With DFT (PBE), we obtain for tetragonal Al6P5As in No. 115 (under an applied pressure of 4 GPa) a volume of 20.4 Å^3/atom. With PBE+D3(BJ), we obtain for Hf3Ta2Se8Te2 in P3m1 a volume of 23.6 Å^3/atom.